Hf2O8SiTi in I-4m2, tetragonal (+2% biaxial strain in the (001) plane) was studied in DFT-LDA, where its m_h* (harmonic average over directions) equals 2.971 m_0, its E_strain equals 10.58 meV/atom and its average in-plane stress (σ_xx + σ_yy)/2 (tensile > 0) equals 7.613 GPa.
CMg2Na2Se in Pmm2, orthorhombic was studied in r2SCAN meta-GGA, where its density of states within about 0.2 eV of the Fermi energy equals 0.045 states/eV per atom.
ordered PbHf0.5Ti0.5O3 in P4/mmm, tetragonal was studied in GGA-PBE (remark: doubtful), where its m_e* equals 0.28 m_0.
MoO9TeW in P3m1, trigonal (+3% shear strain between [0001] and [1-100]) was studied in GGA-PBEsol (remark: doubtful), where its m_h* (harmonic average over directions) equals 1.577 m_0.
Within DFT-LDA, Mo3Ni2RuSi3 in P3m1, trigonal (+1% biaxial strain in the (0001) plane) is found to have a calculated E_g of 0.00 eV.
Within GGA-PBE, CdGeNP in P3m1, trigonal (at 2 GPa) is found to have a volume per atom of 18.3 Å³ per atom.
niningerite (MgS) (+2.25% biaxial strain in the (111) plane, other dimensions held) was studied in GGA-PBE, where its calculated E_g equals 2.59 eV.
CoFe3 in Pm-3m, cubic (on the lattice of Fe3Pt) was studied in revPBE, where its net magnetic moment μ equals 2.46 Bohr magnetons per atom. Experimentally, unstrained CoFe3 (phase not stated) has a saturation moment per atom of 2.5 μB (approximate peak value of Fe-Co alloys near this composition).
A nanosheet of MoSe2 (+0.5% biaxial strain in its plane) was studied in GGA-PBEsol, where its E_strain equals 0.639 meV/atom and its average in-plane stress (tensile positive) equals 0.707 N/m.
Within GGA-PBEsol, AlB2-type B2Lu is found to have a density of states within about 0.2 eV of the Fermi energy of 0.286 states/eV per atom and an average Fermi velocity of 6.970 10⁵ m/s.
Within r²SCAN+D3(BJ), ordered MgGe0.5Si0.5O3 in R3, rhombohedral is found to have a m_e* of 0.42 m_0.
Within r2SCAN meta-GGA, ordered Ba0.5Ca0.5ZrO3 in P4/mmm, tetragonal is found to have a formation energy per atom of -3.50 eV per atom.